Simulation summary

DFT (PBEsol) gives rhombohedral WNi in R-3m, No. 166 a ρ of 15.09 g/cm3, an average nearest-neighbor distance of 2.647 angstrom, a lattice parameter along the a axis of 2.678 angstrom, a lattice parameter c of 12.89 angstrom and an average distance from the W site to its 12 nearest neighbors of 2.663 angstrom.